sigma-phase Nb2Ir / r²SCAN+rVV10 / magnetic moment per atom: 0.0 Bohr magnetons per atom
Pd2AuSn2 (space group P3m1, #156) / LDA / magnetic moment per atom: 0.0 Bohr magnetons per atom
FePd15Se32 (space group P-1, #2) / r²SCAN (remark: the magnetic order is undecided) / magnetic moment per atom: 0.0 Bohr magnetons per atom
Y3S4 (space group P6_3/m, #176) / r²SCAN / magnetic moment per atom: 0.0 Bohr magnetons per atom
Pr2CuS (space group Cmcm, #63) / r²SCAN (remark: 4f moments left out) / magnetic moment per atom: 0.0 Bohr magnetons per atom
IrZnIn (space group Pmmm, #47) / r²SCAN / magnetic moment per atom: 0.0 Bohr magnetons per atom
LiSrGaN2 (space group P2_1/c, #14) / r²SCAN / magnetic moment per atom: 0.0 Bohr magnetons per atom
OsSn (space group P2_13, #198) / r²SCAN / magnetic moment per atom: 0.0 Bohr magnetons per atom
Cs2Cu2TiSe4 (space group P4_2/mcm, #132) / r²SCAN+rVV10 / magnetic moment per atom: 0.0 Bohr magnetons per atom
Y2ZnSi3 (space group Imm2, #44) / r²SCAN / magnetic moment per atom: 0.0 Bohr magnetons per atom
AgIrTe4 (space group P2/m, #10) / r²SCAN+rVV10 / magnetic moment per atom: 0.0 Bohr magnetons per atom
Zr4AlN2 (space group P63/mmc) / r²SCAN (remark: the magnetic order is undecided) / magnetic moment per atom: 0.1 Bohr magnetons per atom